DFT results

| compound | symmetry | method | Raman shift of the strongest line [1/cm] | Raman peak area percent (strongest line) | scattering efficiency per unit path length and solid angle of the strongest Raman peak [×10⁻⁹ per cm per sr] | sum of the scattering efficiencies of all Raman lines [×10⁻⁹ per cm per sr] | directionally averaged high-frequency permittivity |
|---|---|---|---|---|---|---|---|
| Ba3InCl3F6 | P63/m | r2SCAN | 460 | 29 | 36 | 120 | 2.71 |
| CaWON2 | P1 | r2SCAN | 840 | 8 | 6800 | 86000 | 8.79 |
| BaBeSiO4 | Cm | r2SCAN | 977 | 17 | 14 | 82 | 2.82 |
| CaMg2N2 | P-3m1 | r2SCAN | 345 | 51 | 130 | 250 | 5.16 |
| Rb6OBr4 | R-3c | r2SCAN+rVV10 and r2SCAN | 120 | 69 | 64 | 93 | 2.61 |
| Ag3Ga2AlSe6 | I-4 | r2SCAN | 173 | 61 | 4300 | 7000 | 7.13 |
| Ba4In2Te2Se5 | P4/mbm | r2SCAN+rVV10 and r2SCAN | 157 | 24 | 1500 | 6300 | 6.29 |
| Pb3ZrTi2O9 | Pmm2 | r2SCAN | 168 | 15 | 600 | 4000 | 5.84 |
| BiAl(BO3)2 | C2 | r2SCAN | 261 | 21 | 92 | 440 | 2.97 |
| InAlSe3 | Cmc21 | r2SCAN+rVV10 and r2SCAN | 81 | 28 | 2200 | 7700 | 6.73 |
| SiP2Se6 | R3 | r2SCAN+rVV10 and r2SCAN | 210 | 54 | 11000 | 20000 | 8.33 |
| RbBeF3 | P212121 | r2SCAN | 456 | 39 | 4.8 | 12 | 1.85 |
| ZnGaAlSe4 | I-4 | r2SCAN | 141 | 52 | 1700 | 3300 | 6.19 |
| Zn3GaB6PO12 | R3m | r2SCAN | 178 | 11 | 9.9 | 88 | 3.49 |
| BaZn(BO3)F | P-6 | r2SCAN | 210 | 42 | 39 | 95 | 2.90 |
| AsTeSe2 | P1 | r2SCAN+rVV10 and r2SCAN | 176 | 17 | 8200 | 48000 | 8.11 |
| BaSrAl4O8 | Imm2 | r2SCAN | 443 | 32 | 19 | 58 | 2.87 |
| SrAl2O(BO3)2 | R-3c | r2SCAN | 361 | 32 | 10 | 32 | 2.36 |
| β-MgMoO4 | C2/m | r2SCAN | 990 | 16 | 89 | 540 | 3.17 |
| ZnIn2Te3Se | P1 | r2SCAN+rVV10 and r2SCAN | 109 | 44 | 11000 | 25000 | 8.35 |
| SrCaGe2N4 | I-4 | r2SCAN | 513 | 55 | 290 | 530 | 5.25 |
| orthorhombic LiMgN | - | r2SCAN | 279 | 29 | 82 | 290 | 4.57 |
| CuGaSnS4 | I-4 | r2SCAN | 301 | 49 | 14000 | 28000 | 7.21 |
| Ca6SnO8 | Fm-3m | r2SCAN | 544 | 79 | 60 | 76 | 3.35 |